DFT results

V2Ca3O7 (I4/mmm) / PBEsol / density of states within about 0.4 eV of the Fermi level: 0.287 states/eV per atom
Ca2Pt4ZnSn3 (P-4m2), neutral Sn vacancy (4-fold site), 30-atom cell, from the pure elements / HSE06 (remark: doubtful: it includes the strain energy of another functional's geometry) / formation energy: 2.23 eV
Ga2IrTi5 (I4/mmm) / r2SCAN / lattice constant a: 4.539 Å / lattice constant c: 12.02 Å / density: 7.660 g/cm³ / mean distance to the nearest neighbour: 2.703 Å / shortest distance between two atoms: 2.699 Å
Au2Ag (Cmcm), neutral Ag interstitial, 36-atom cell / r2SCAN / largest shift of a host atom: 1.184 Å
W7Ni6 (R-3m), (10-11) surface, 12.2 Å film / vdW-DF3-opt1 (remark: doubtful: it includes the strain energy of another functional's geometry) / surface energy: 3.31 J/m²
TiV2Ag2S6 (C2/m), (010) face, 9.9 Å film / PBEsol / work function: 5.12 eV
MgCd3Zn2O6 (R3), neutral O vacancy (site 1 of 4), 24-atom cell / r2SCAN / mean outward shift of the defect site's first shell of neighbours: -0.217 Å / largest shift of a host atom: 0.291 Å
Cu9LaSr2 (C2/m) / optPBE-vdW / density of states within about 0.4 eV of the Fermi level: 0.528 states/eV per atom
GeGa2O4 (Ama2), tin substitutional on gallium (SnGa), 1 in 12 / vdW-DF-cx / computed gap between filled and empty levels: 0.572 eV
Co2Sn3 (P63/mmc) / HSE06 / computed band gap: 0.00 eV
stishovite (SiO2) (P42/mnm), (001) surface, 9.4 Å film / LDA / surface energy: 3.19 J/m² [measured: SiO2 (phase not stated): mean surface energy 0.3 J/m²]
stannite Cu2CdSnSe4 (I-42m), Mn substituting for Cu, 10% Mn / PBEsol+DMFT / largest lasting moment of a d shell in the paramagnet: 4.790 μB / largest instantaneous moment of a d shell: 4.813 μB
ICl (Cmcm), bromine substitutional on iodine (BrI), 1 in 16 / HSE06+D3(BJ) / computed widest gap near the Fermi level: 2.566 eV / computed gap between filled and empty levels: 2.566 eV
spinel Al2CdO4 (Fd-3m) / SCAN+rVV10 / volume: 10.4 Å³ per atom
Cu5HfSc4 (P4/mmm), (110) face, 9.0 Å film / r2SCAN / surface energy: 1.46 J/m²
PtRh5 (P4/mmm), (110) face, 7.6 Å film / optB86b-vdW / work function: 5.46 eV
PbS2 (Pnnm) / HSE06 / computed band gap: 1.18 eV
Bi2In6Ni (P-62m), (10-10) face, 6.9 Å film / LDA (remark: doubtful: it includes the strain energy of another functional's geometry) / surface energy: 0.52 J/m²
Al2GaMg2 (P2/m), (001) face, 13.8 Å film / MS-B86bl / work function: 4.06 eV
Zn2AuY3 (P-3m1), (11-20) face, 10.0 Å film / PBEsol / surface energy: 1.12 J/m²
Cu3Fr3Sb2 (R-3m) / r2SCAN / hole mass (harmonic mean over directions): 0.808 m_e / shear modulus (Hill average): 5.33 GPa / Young's modulus (Hill average): 14.56 GPa / elastic constant C11: 26.41 GPa / elastic constant C12: 11.17 GPa / elastic constant C13: 13.18 GPa
Zr3Se2Te4 (P-3m1), neutral vacant selenium site (VSe), 36-atom cell, from the pure elements / r²SCAN+rVV10 (remark: doubtful: it includes the strain energy of another functional's geometry) / formation energy: 3.92 eV
Ni3Fe2Mn (P4/nmm), (101) face, 9.9 Å film / r2SCAN / surface energy: 2.41 J/m²
ordered ZnSnP0.5As1.5 (P1) / PBEsol (remark: doubtful: the gap is so narrow that the bands may be crossed or inverted) / computed band gap: 0.09 eV
Sn8Si7C (P1), gallium substitutional on silicon (GaSi) (site 7 of 7), 1 in 14 / HSE06 / density of states within about 0.4 eV of the Fermi level: 0.099 states/eV per atom
ordered In0.6Al0.4Sb (R3m), (11-20) face, 9.0 Å film / HSE06 / ionization potential: 5.08 eV
ordered Mg0.25Cd0.75Se0.25S0.25Te0.5 (Cm) / PET-OMat-S (machine-learned potential) / transverse speed of sound in a polycrystal: 1.749 km/s / elastic Debye temperature: 185.8 K
ordered K0.5Na0.5MgP (P4mm), neutral magnesium interstitial (Mg_i), 24-atom cell, from the pure elements / LDA (remark: doubtful: it includes the strain energy of another functional's geometry) / formation energy: 2.20 eV
Pt2Si (P31m) / LDA / density of states within about 0.4 eV of the Fermi level: 0.219 states/eV per atom
NiMg4O5 (C2/m), (100) face, 8.6 Å film / HISS / computed band gap: 0.87 eV
BiCa2As (P4/mmm), (110) face, 5.0 Å film / PBEsol / computed band gap: 0.00 eV
IrLaMgGe2, (100) thin film, about 12 Å thick, with Sc for the outermost La / HISS / density of states within about 0.2 eV of the Fermi level: 0.322 states/eV per atom